tetragonal CuBiOS (P4/nmm)
functional: r2SCAN
volume: 16.1 Å^3/atom

monoclinic Fe3Mn2 (C2/c)
functional: r2SCAN
volume: 13.3 Å^3/atom

cubic AuRuSc2 (Fm-3m)
functional: r2SCAN+rVV10
volume: 17.5 Å^3/atom

hexagonal Ni2Co3Y (P6/mmm)
functional: r2SCAN
volume: 13.6 Å^3/atom